Compound & Space group & Theory & Maximum long-time d-shell magnetic moment in the paramagnetic phase [Bohr magnetons] & Largest instantaneous d-shell moment m_inst [Bohr magnetons] & Quasiparticle mass enhancement \\
\hline
GaCu₃TiTa & Amm2 & PBEsol+DMFT & 0.357 & 1.668 & 1.140 \\